First-principles data

Within r2SCAN, the recoil ejection of WF2 from the surface of initially bare W(110), then modified (added F: 4.7 per nm²) (kick along the outward normal to the group WF2 as a whole with ligands that it shared with its neighbours, which has 10 W-W and 3 F-W bonds to the surface and whose W lies 1.52 Å below the highest atom, 0.85 nm² cell at 0 K) is found to have a mean length of its W-W bonds to the surface (before the kick) of 2.92 Å, a mean length of its F-W bonds to the surface (before the kick) of 2.15 Å, a mean W-F bond length within the group (before the kick) of 2.30 Å, a total Bader charge of the group (before the kick) of -1.07 e, a Bader charge of the kicked W (before the kick) of 0.32 e and a mean Bader charge of the W bonded to it (before the kick) of 0.13 e.